Computed values

Task: estimate the r2SCAN result for the (01-18) AlZrPd$_2$ surface (space group R-3m, #166).
Answer: workfunction 4.02 eV

Q: What does PBE give for the (110) surface of La2Ru (space group Pnnm)?
A: The workfunction is 2.61 eV.

Task: estimate the r2SCAN result for the (110) CsCl-type osmium monosilicide surface.
Answer: workfunction 5.10 eV

Q: What does r2SCAN give for the (11-22) Ir$_3$Zr$_5$Si surface (space group P6$_3$/mcm, #193) (alternative slab cut)?
A: The workfunction is 3.86 eV.

Task: estimate the PBE result for the (10-11) Al$_2$YGe$_2$ surface (space group P-3m1, #164).
Answer: workfunction 3.58 eV

Task: estimate the PBE result for the (101) Ag$_2$LaSi$_2$ surface (space group I4/mmm, #139).
Answer: workfunction 2.63 eV

Q: What does PBE give for the (010) Sn$_2$Al$_2$Sr$_3$ surface (space group Immm, #71)?
A: The workfunction is 2.15 eV.

Task: estimate the r²SCAN+rVV10 result for the (001) TlIrGe surface (space group P4/nmm, #129).
Answer: workfunction 3.93 eV

Q: What does r2SCAN give for the (001) Ru$_2$SrSi$_2$ surface (space group I4/mmm, #139)?
A: The workfunction is 1.66 eV.

Q: What does r²SCAN+rVV10 give for the (20-1) face of NbAs$_2$ (niobium diarsenide) (space group C2/m, #12)?
A: The workfunction is 5.05 eV.

Q: What does r2SCAN give for the (001) MgYSi surface (space group I4/mmm, #139)?
A: The workfunction is 2.88 eV.

Task: estimate the PBE result for the (001) Pb$_4$RhK surface (space group P4/nbm, #125).
Answer: workfunction 1.55 eV

Q: What does r2SCAN give for the (10-12) PdPrP surface (space group P6$_3$/mmc, #194)?
A: The workfunction is 3.19 eV.

Task: estimate the r2SCAN result for the (11-20) tr3-calcium disilicide surface.
Answer: workfunction 3.19 eV

Task: estimate the PBE result for the (0001) Tc$_2$Th surface (space group P6$_3$/mmc, #194).
Answer: workfunction 2.80 eV

Q: What does PBE give for the (0001) Y$_5$La$_4$Sr surface (space group P-6m2, #187)?
A: The workfunction is 2.32 eV.